[harmonic transition-state theory on r²SCAN+rVV10//rev-vdW-DF2] N2H4* → NH2NH* + H* on Mo(321) precovered with 9.0 CO/nm², simulation cell of 1.11 nm² in the surface plane (remark: the same calculation in rev-vdW-DF2 missed its lab check on clean surfaces' barriers; the layer rearranges into a lower form than its reference; the layer has a lower arrangement that the search missed; counts from the reactant's rearranged layer; the search may have missed a lower arrangement of the layer): base-10 logarithm of the forward reaction rate constant in s⁻¹ at 200 °C = 1.0, base-10 logarithm of the forward reaction rate constant in s⁻¹ at 300 °C = 3.1, base-10 logarithm of the forward reaction rate constant in s⁻¹ at 400 °C = 4.6
[harmonic transition-state theory on optB88-vdW//rev-vdW-DF2] reaction Ru(PhEt)* → Ru(cyclo[C(CH2CH2)CHCHCHCHCH])* + H* on Ru(10-15) precovered with 13.3 O per nm², 1.35 nm² cell, PhEt: ethylbenzene (remark: the same calculation in rev-vdW-DF2 missed its lab check on clean surfaces' barriers; the surface itself rearranges; the search may have missed a lower arrangement of the layer): base-10 logarithm of the forward reaction rate constant in s⁻¹ at 200 °C = -10.9, base-10 logarithm of the forward reaction rate constant in s⁻¹ at 300 °C = -6.9, base-10 logarithm of the forward reaction rate constant in s⁻¹ at 400 °C = -4.1
[harmonic transition-state theory on optB88-vdW//rev-vdW-DF2] Ir–F bond scission in IrF* to give Ir* and F* on Si-modified Ir(111) (16.5 Si adatoms per nm²), simulation cell of 1.03 nm² in the surface plane (remark: the same calculation in rev-vdW-DF2 missed its lab check on clean surfaces' barriers; the surface itself rearranges; the layer rearranges into a lower form than its reference; the layer has a lower arrangement that the search missed; counts from the reactant's rearranged layer; the top may be too high, as its layer is in a higher form than the reactant's; the layer is metastable): base-10 logarithm of the forward reaction rate constant in s⁻¹ at 200 °C = 9.8, base-10 logarithm of the forward reaction rate constant in s⁻¹ at 300 °C = 10.3, base-10 logarithm of the forward reaction rate constant in s⁻¹ at 400 °C = 10.6
[harmonic transition-state theory on rev-vdW-DF2] reaction AlCl3* → AlCl2* + Cl* on Al-terminated γ-TiAl(110) precovered with 3.7 CH3CH(CH3)O per nm², simulation cell of 1.37 nm² in the surface plane (remark: this method missed its lab check on clean surfaces' barriers; the layer rearranges into a higher form than its reference, and a lower one may exist; an adsorbed state may be short-lived; the search may have missed a lower arrangement of the layer; no saddle, as the path falls straight to the products; may be too fast, as any rise to the separated fragments isn't counted): base-10 logarithm of the forward reaction rate constant in s⁻¹ at 200 °C = 11.9, base-10 logarithm of the forward reaction rate constant in s⁻¹ at 300 °C = 12.0, base-10 logarithm of the forward reaction rate constant in s⁻¹ at 400 °C = 12.1
[harmonic transition-state theory on r²SCAN+rVV10//rev-vdW-DF2] acetylacetonate deligation of adsorbed Al(acac)(CH3)2 to Al(CH3)2* + acac* on the Ni(111) surface, acac: acetylacetonate (remark: the same calculation in rev-vdW-DF2 missed its lab check on barriers; a pose with a barely broken bond is lower; DFT didn't follow the whole path): base-10 logarithm of the forward reaction rate constant in s⁻¹ at 200 °C = 5.4, base-10 logarithm of the forward reaction rate constant in s⁻¹ at 300 °C = 6.8, base-10 logarithm of the forward reaction rate constant in s⁻¹ at 400 °C = 7.8
[harmonic transition-state theory on rev-vdW-DF2] surface decomposition of SiHF3* to SiHF2* + F* on the Si termination of Mo5Si3(110) (remark: this method missed its lab check on barriers): base-10 logarithm of the forward reaction rate constant in s⁻¹ at 200 °C = 1.9, base-10 logarithm of the forward reaction rate constant in s⁻¹ at 300 °C = 3.6, base-10 logarithm of the forward reaction rate constant in s⁻¹ at 400 °C = 4.7, log10 k_b (s⁻¹ per site, unit coverages) at 300 °C = -2.4, common logarithm of the reaction probability per molecule striking the surface from the gas at 300 °C = -9.8
[harmonic transition-state theory on r²SCAN+rVV10//rev-vdW-DF2] fragmentation Ta(CH3O)5(NH2)(a) → Ta(CH3O)5(a) + NH2(a) on (10-11)-oriented ε-TaN with nitrogen termination (remark: the same calculation in rev-vdW-DF2 missed its lab check on barriers): base-10 logarithm of the forward reaction rate constant in s⁻¹ at 200 °C = 10.0, base-10 logarithm of the forward reaction rate constant in s⁻¹ at 300 °C = 10.5, base-10 logarithm of the forward reaction rate constant in s⁻¹ at 400 °C = 10.9, log10 k_b (s⁻¹ per site, unit coverages) at 300 °C = -9.4
[harmonic transition-state theory on RPBE//rev-vdW-DF2] reaction ScCp2Cl* → ScCpCl* + (Cp)* on Al/Sc-terminated Al3Sc(111) precovered with 10.3 H per nm², simulation cell of 2.03 nm² in the surface plane (remark: DFT didn't follow the whole path; may be too fast, as any rise to the separated fragments isn't counted; the reactant is unbound in this method, so this means little): base-10 logarithm of the forward reaction rate constant in s⁻¹ at 200 °C = -2.0, base-10 logarithm of the forward reaction rate constant in s⁻¹ at 300 °C = 0.6, base-10 logarithm of the forward reaction rate constant in s⁻¹ at 400 °C = 2.4
[harmonic transition-state theory on r²SCAN+rVV10//rev-vdW-DF2] reaction Al(EtCp)Cl* → Al(EtCp)* + Cl* on Al/Ru-terminated RuAl(110) (remark: the same calculation in rev-vdW-DF2 missed its lab check on barriers; an adsorbate's ring lies on the surface, and has nearly left its metal; the slab's lower magnetic state isn't used): base-10 logarithm of the forward reaction rate constant in s⁻¹ at 200 °C = 7.0, base-10 logarithm of the forward reaction rate constant in s⁻¹ at 300 °C = 7.9, base-10 logarithm of the forward reaction rate constant in s⁻¹ at 400 °C = 8.6
[harmonic transition-state theory on rev-vdW-DF2] cleavage of adsorbed SiBr2N(CH3)2 into adsorbed SiBrN(CH3)2 and one Br adatom on the Si-terminated (021) face of TiSi2 in the C49 structure (lattice constants ordered a < c < b) (remark: this method missed its lab check on barriers): base-10 logarithm of the forward reaction rate constant in s⁻¹ at 200 °C = 11.5, base-10 logarithm of the forward reaction rate constant in s⁻¹ at 300 °C = 11.6, base-10 logarithm of the forward reaction rate constant in s⁻¹ at 400 °C = 11.7, log10 k_b (s⁻¹ per site, unit coverages) at 300 °C = 5.2
[harmonic transition-state theory on rev-vdW-DF2] reaction Ni(CH3CH(CH2)CH3)(tmeda)Cl* + H* → Ni(tmeda)Cl* + CH3CH(CH3)CH3* on Al-terminated NiAl(100), tmeda: tetramethylethylenediamine (remark: this method missed its lab check on barriers; a lower path, on which other bonds change too, may exist; the barrier may be far too high, as the path may not begin at the reactant's lowest pose; only an estimate, as no saddle converged): log10 k_fwd (s⁻¹ per site, unit coverages) at 200 °C = -3.7, log10 k_fwd (s⁻¹ per site, unit coverages) at 300 °C = -0.7, log10 k_fwd (s⁻¹ per site, unit coverages) at 400 °C = 1.4, log10 k_b (s⁻¹ per site, unit coverages) at 300 °C = -24.0
[harmonic transition-state theory on RPBE//rev-vdW-DF2] SiHN(CH3)2* dissociation to N(CH3)2* and SiH* on the mixed Ni/Si termination of NiSi(010) (b < a < c setting): base-10 logarithm of the forward reaction rate constant in s⁻¹ at 200 °C = 11.4, base-10 logarithm of the forward reaction rate constant in s⁻¹ at 300 °C = 11.7, base-10 logarithm of the forward reaction rate constant in s⁻¹ at 400 °C = 12.0, log10 k_b (s⁻¹ per site, unit coverages) at 300 °C = 12.5
[harmonic transition-state theory on rev-vdW-DF2] reaction AlH(CH3)2* + Ti(CH3)Cl3* → AlH(CH3)2Cl* + Ti(CH3)Cl2* on the Al-terminated Al3Ti(110) surface (remark: this method missed its lab check on barriers): log10 k_fwd (s⁻¹ per site, unit coverages) at 200 °C = 8.0, log10 k_fwd (s⁻¹ per site, unit coverages) at 300 °C = 9.0, log10 k_fwd (s⁻¹ per site, unit coverages) at 400 °C = 9.6, log10 k_b (s⁻¹ per site, unit coverages) at 300 °C = 10.9
[harmonic transition-state theory on optB88-vdW//rev-vdW-DF2] the reaction SiFI2* → SiFI* + I* on Co/Si-terminated CoSi2(110) (remark: the same calculation in rev-vdW-DF2 missed its lab check on barriers): base-10 logarithm of the forward reaction rate constant in s⁻¹ at 200 °C = 11.3, base-10 logarithm of the forward reaction rate constant in s⁻¹ at 300 °C = 11.5, base-10 logarithm of the forward reaction rate constant in s⁻¹ at 400 °C = 11.7, log10 k_b (s⁻¹ per site, unit coverages) at 300 °C = 10.2
[harmonic transition-state theory on rev-vdW-DF2] formation of Co(CH2CHCH)(CO)3* and H* from Co(CH2CHCH2)(CO)3* on the Co/Si-terminated CoSi(100) slab with Cl preadsorbed at an areal density of 6.4 nm⁻², simulation cell of 1.56 nm² in the surface plane (remark: this method missed its lab check on clean surfaces' barriers; the surface itself rearranges; the layer rearranges into a higher form than its reference, and a lower one may exist; the barrier may be too high, as the path starts above the reactants' lowest state; may be too fast, as any rise to the separated fragments isn't counted): base-10 logarithm of the forward reaction rate constant in s⁻¹ at 200 °C = 7.6, base-10 logarithm of the forward reaction rate constant in s⁻¹ at 300 °C = 8.9, base-10 logarithm of the forward reaction rate constant in s⁻¹ at 400 °C = 9.8
[harmonic transition-state theory on optB88-vdW//rev-vdW-DF2] bond cleavage in adsorbed SiCl3I yielding SiCl2I* + Cl* on the Mo/Si termination of tetragonal MoSi2(110) (remark: the same calculation in rev-vdW-DF2 missed its lab check on barriers; the barrier may be too low, as DFT didn't follow the whole path): base-10 logarithm of the forward reaction rate constant in s⁻¹ at 200 °C = 9.1, base-10 logarithm of the forward reaction rate constant in s⁻¹ at 300 °C = 9.7, base-10 logarithm of the forward reaction rate constant in s⁻¹ at 400 °C = 10.1, log10 k_b (s⁻¹ per site, unit coverages) at 300 °C = 4.1, common logarithm of the reaction probability per molecule striking the surface from the gas at 300 °C = 0.0
[harmonic transition-state theory on optB88-vdW//rev-vdW-DF2] the reaction Rh(acac)(cod)* + O* → Rh(CH3C(O)CHC(CH2)O)(cod)* + OH* on Rh(111) precovered with 5.1 O per nm², 1.57 nm² cell, acac: acetylacetonate, cod: 1,5-cyclooctadiene (remark: the same calculation in rev-vdW-DF2 missed its lab check on clean surfaces' barriers; may be too fast, as any rise to the separated fragments isn't counted): log10 k_fwd (s⁻¹ per site, unit coverages) at 200 °C = 6.2, log10 k_fwd (s⁻¹ per site, unit coverages) at 300 °C = 7.4, log10 k_fwd (s⁻¹ per site, unit coverages) at 400 °C = 8.2
[harmonic transition-state theory on rev-vdW-DF2] reaction Hf(N(CH3)2)(Cp)* → Hf(Cp)* + N(CH3)2* on Hf/N-terminated HfN(100) (remark: this method missed its lab check on barriers): base-10 logarithm of the forward reaction rate constant in s⁻¹ at 200 °C = -4.2, base-10 logarithm of the forward reaction rate constant in s⁻¹ at 300 °C = -1.1, base-10 logarithm of the forward reaction rate constant in s⁻¹ at 400 °C = 1.0, log10 k_b (s⁻¹ per site, unit coverages) at 300 °C = 7.4
[harmonic transition-state theory on optB88-vdW//rev-vdW-DF2] Si3H8(ads) → SiH3SiHSiH3(ads) + H(ads) on tetragonal WSi2(112) (Si termination, Si precoverage 9.6 nm⁻²), simulation cell of 1.24 nm² in the surface plane (remark: the same calculation in rev-vdW-DF2 missed its lab check on clean surfaces' barriers): base-10 logarithm of the forward reaction rate constant in s⁻¹ at 200 °C = 8.4, base-10 logarithm of the forward reaction rate constant in s⁻¹ at 300 °C = 9.0, base-10 logarithm of the forward reaction rate constant in s⁻¹ at 400 °C = 9.4, common logarithm of the reaction probability per molecule striking the surface from the gas at 300 °C = -0.6
[harmonic transition-state theory on r²SCAN+rVV10//rev-vdW-DF2] reaction Ni(tmeda)(C2H5)Cl* → Ni(tmeda)(C2H4)Cl* + H* on Al-terminated Ni2Al3(10-11), tmeda: tetramethylethylenediamine (remark: the same calculation in rev-vdW-DF2 missed its lab check on barriers; a bond is so stretched that an adsorbate may be little more than its pieces; a pose with a barely broken bond is lower; further bonds break past the saddle): base-10 logarithm of the forward reaction rate constant in s⁻¹ at 200 °C = -1.6, base-10 logarithm of the forward reaction rate constant in s⁻¹ at 300 °C = 1.0, base-10 logarithm of the forward reaction rate constant in s⁻¹ at 400 °C = 2.7
[harmonic transition-state theory on rev-vdW-DF2] bond scission in SiBr2Cl2* yielding SiBrCl2* + Br* on Si-terminated HfSi(210) (axes chosen so that b < c < a) (remark: this method missed its lab check on barriers): base-10 logarithm of the forward reaction rate constant in s⁻¹ at 200 °C = 11.1, base-10 logarithm of the forward reaction rate constant in s⁻¹ at 300 °C = 11.4, base-10 logarithm of the forward reaction rate constant in s⁻¹ at 400 °C = 11.6, log10 k_b (s⁻¹ per site, unit coverages) at 300 °C = -9.3, common logarithm of the reaction probability per molecule striking the surface from the gas at 300 °C = 0.0
[harmonic transition-state theory on RPBE//rev-vdW-DF2] reaction Al(C2H5)(Cp)* → Al(Cp)* + C2H5* on Al/Co-terminated CoAl(110) (remark: an adsorbate's ring lies on the surface, and has nearly left its metal): base-10 logarithm of the forward reaction rate constant in s⁻¹ at 200 °C = -3.0, base-10 logarithm of the forward reaction rate constant in s⁻¹ at 300 °C = -0.5, base-10 logarithm of the forward reaction rate constant in s⁻¹ at 400 °C = 1.3